TiNbNi$_2$Si$_4$ (P4mm), Si-site As (site 2 of 3), sublattice concentration 1/16 / DFT (PBEsol) / density of states within about 0.4 eV of the Fermi energy: 0.624 states/eV per atom / spin polarisation near the Fermi level: -1.01 % / maximum site-projected spin moment: 0.077 μ_B
Fe7B3 (P63mc) / DFT (PBEsol) / unit-cell edge length a: 6.981 Å / lattice parameter c: 4.270 Å
W3GeSi5 (I4mm), (110) surface, 6.8 Å film / r2SCAN+SOC (remark: doubtful: it includes the strain energy of another functional's geometry) / surface energy γ: 2.3 J/m²
NbWS$_2$Se$_2$ (P3m1), neutral Se vacancy (site 4 of 4), pure-element reservoirs, 48-atom supercell / MS1 (remark: doubtful: it includes the strain energy of another functional's geometry) / formation energy E$_f$: 1.8 eV
MgYPd$_5$AsP (P4mm) / WC / formation energy from the elements: -0.8 eV atom⁻¹
Rh2Zn4GeSi (P-6m2), neutral Ge interstitial, 32-atom cell, from the pure elements / r2SCAN meta-GGA / formation energy E$_f$: 2.2 eV
Y$_2$RhPd (P4/mmm), neutral Pd vacancy, supercell of 32 atoms / rMS-RPBEl / density of states within about 0.4 eV of the Fermi energy: 0.571 states/eV per atom
Ru5Rh2Al7 (P2/m), Ag substituting for Ru (site 2 of 3), 1 in 10 / r2SCAN+SOC / density of states within about 0.4 eV of the Fermi energy: 0.463 states/eV per atom
Ta$_5$MoN$_6$ (P$\bar{6}$), neutral Ta vacancy (site 1 of 4), supercell of 36 atoms / r2SCAN+D3(BJ) / density of states within about 0.4 eV of the Fermi energy: 0.182 states/eV per atom
CaPd$_4$Ga$_2$Al (R$\bar{3}$m) / r2SCAN meta-GGA / calculated E$_{gap}$: 0.0 eV
ScAl2GaO6 (R3), Zn substituting for Al (site 2 of 2), 1 in 8 / r2SCAN meta-GGA / net spin magnetization integrated over the cell: 1 μ_B / maximum site-projected spin moment: 0.100 μ_B
Bi3Sb2Te2 (C2/m) / PET-MAD-S 1.6 (machine-learned potential) / atomic volume: 36 Å³/atom
La$_3$Y$_3$P$_2$As$_4$ (C2) / DFT (PBEsol) / density of states within about 0.4 eV of the Fermi energy: 0.160 states/eV per atom / ΔE$_{mix}$ vs. Immm La$_3$PAs$_2$ and Immm Y$_3$PAs$_2$: 21.32 meV/atom
TaRu$_3$(0001) slab (P6$_3$/mmc), 8.7 Å thick layer / HSE06 hybrid DFT (remark: doubtful: it includes the strain energy of another functional's geometry) / surface energy γ: 2.4 J/m²
Sc$_5$Ru$_4$Au (P4/mmm) / DFT (PBEsol) / c$_{33}$: 230.8 GPa / c$_{44}$: 50.16 GPa / Voigt-Reuss-Hill Poisson ratio ν$_{VRH}$: 0.318 / longitudinal sound velocity v$_l$ (polycrystalline): 5.211 km/s / transverse sound velocity v$_t$ of the polycrystalline aggregate: 2.695 km/s / Θ$_D$ (elastic): 353.3 K
AcYTl$_2$Se$_4$ (P2/m), neutral Tl antisite on the Ac site, pure-element reservoirs, 32-atom supercell / MACE-MPA-0 (machine-learned potential) / formation energy E$_f$: 4.8 eV
PtCu$_3$(11$\bar{2}$0) slab (R$\bar{3}$m), 4.0 Å thick layer / r2SCAN meta-GGA / mean nearest-neighbour (NN) spacing: 2.473 Å / vertical distance between the film's topmost and bottommost nuclei: 2.659 Å / minimum distance between any two atoms: 2.352 Å
Zr$_2$Co$_2$Au(100) slab (P4/mbm), 10.4 Å thick layer / DFT (PBEsol) / density of states within about 0.2 eV of the Fermi energy: 1.059 states/eV per atom
SrRu2O6 (P-31m), Cs substituting for Sr, 25% Cs / r2SCAN+SOC / calculated energy gap between occupied and unoccupied states: 0.000 eV
H2NiSeO5 (C2/c), neutral H vacancy, 36-atom cell, from the pure elements / HSE06 hybrid DFT (remark: doubtful: it includes the strain energy of another functional's geometry) / formation energy E$_f$: 3.4 eV
HfPt$_3$Se$_6$Te$_2$ (P3m1), neutral Pt vacancy (site 3 of 3), pure-element reservoirs, 36-atom supercell / r2SCAN meta-GGA (remark: doubtful: it includes the strain energy of another functional's geometry) / formation energy E$_f$: 2.7 eV
ordered Hf$_{1.5}$Ti$_{0.5}$BiP(11$\bar{2}$0) slab (P3m1), 7.5 Å thick layer / HSE06 hybrid DFT (remark: doubtful: it includes the strain energy of another functional's geometry) / surface energy γ: 1.5 J/m²
AuCuIn$_4$(101) slab (P4/mmm), 7.4 Å thick layer / HSE06 hybrid DFT / calculated E$_{gap}$: 0.0 eV
Au$_5$Ag$_4$(100) slab (I4/mmm), 17.3 Å thick layer / r2SCAN+D4 / surface energy γ: 1.4 J/m²
ordered W$_{0.5}$Mo$_{0.5}$RhCo$_2$ (Amm2), neutral Rh antisite on the W site, supercell of 32 atoms / r2SCAN meta-GGA / mean outward relaxation of the nearest neighbours around the defect: 0.001 Å / largest displacement magnitude among host-lattice atoms: 0.022 Å
LaRhNiSnAs (P4/nmm), neutral As vacancy, pure-element reservoirs, 30-atom supercell / DFT (PBEsol) / formation energy E$_f$: 3.4 eV
Ti$_3$MoC$_4$ (R$\bar{3}$m), neutral Ti antisite on the Mo site, pure-element reservoirs, 32-atom supercell / HSE06 hybrid DFT (remark: doubtful: it includes the strain energy of another functional's geometry) / formation energy E$_f$: -2.2 eV
SrCaZr2O6 (Pmn21) / rSCAN (remark: doubtful: it includes the strain energy of another functional's geometry) / ΔE$_{mix}$ vs. Pnma SrZrO$_3$ and Pnma CaZrO$_3$: 8.363 meV/atom
Ba3Al2Bi4 (C2/m) / HSE06 hybrid DFT / calculated E$_{gap}$: 0.0 eV
Ga3NP2 (Imm2), (010) surface, 5.5 Å film / evGW0@r2SCAN / calculated minimum vertical band gap: 2.318 eV
Rb2YScS4 (P-3m1), (11-20) surface, 3.9 Å film / BEEF-vdW / conduction band minimum below the vacuum level: 2.5 eV
SnPt$_3$Se$_8$ (C2/m), neutral F interstitial, pure-element reservoirs, 24-atom supercell / PET-MAD-S 1.6 (machine-learned potential) (remark: doubtful: it includes the strain energy of another functional's geometry) / formation energy E$_f$: -1.2 eV